First-principles data

When Cs3K2CuSb2 (C2/m) is calculated with MS0, the calculated E_gap is 1.6 eV.